Calculated properties

Q: What does r²SCAN give for a periodically ordered alloy containing 1 Pd_Ru per 16 Ru lattice sites in Ru (P63/mmc, No. 194) (charge-neutral Ru15Pd cell with P-6m2 symmetry, under [0001] uniaxial tensile stress, remaining stresses zero) (remark: run without spin, though a magnetic state lies lower at the highest stress)?
A: The lateral strain ε_lat normal to the plane containing the load axis and [2-1-10] at 12.5% longitudinal tensile strain is -2.3 %, the lateral strain ε_lat normal to the plane containing the load axis and [2-1-10] at 15% longitudinal tensile strain is -2.8 % and the lateral strain ε_lat normal to the plane containing the load axis and [2-1-10] at 17.5% longitudinal tensile strain is -3.2 %.

Q: What does r²SCAN give for a Ga atom (with a share of the trapped electrons; neighbours O at 1.85, 1.88 and 1.90 Å; nearest metal Zn at 2.38 Å; 2.46 Å from the defect) at an O vacancy holding one H (charge -1; as H on metal; the missing O was bonded to 2 Ga and 1 Zn; nearest metals Ga at 1.7 Å, Zn at 1.9 Å, Ga at 2.5 Å, Zn at 3.2 Å and Ga at 3.3 Å) in non-crystalline In–Ga–Zn oxide with [In]:[Ga]:[Zn] = 1:3:6 (remark: such values missed their lab check; a learned potential made the glass; it may ionize in a larger cell; metals trap two of the electrons, and in HSE06 such forms are almost never as stable as charge +1)?
A: The ⁷¹Ga NMR quadrupolar coupling parameter C_Q is 11.2 MHz and the ηQ is 0.74.

Q: What does r²SCAN+rVV10//rev-vdW-DF2 give for the decomposition of SiCl4* to SiCl3* + Cl* over silicon-terminated NbSi2(10-12) with preadsorbed iodine (5.2 atoms/nm²) (1.53 nm² of surface per periodic cell) (remark: the same calculation in rev-vdW-DF2 missed its lab check on clean surfaces' barriers; the surface itself rearranges)?
A: The activation energy from the adsorbed reactant is 1.41 eV, the transition-state energy referenced to the vapour-phase reactant is 0.93 eV and the transition-state destabilisation relative to the clean surface, both energies referenced to the gas (positive = less stable) is 0.81 eV.

Q: What does DD-PBE0 on HSE06 geometries give for the complex formed by a Zn-on-Al substitution and a C-on-Al substitution (Zn_Al–C_Al) in alpha-Al2O3 (charge -1, spin 1/2, about C1 symmetry, nucleus: Al with 6 O at 1.75 to 2.06 Å, 3.1 Å from the atom with the most spin)?
A: The ²⁷Al quadrupolar coupling constant is -7.99 MHz and the spin density integrated over the atom's Voronoi cell is 0.009 electrons.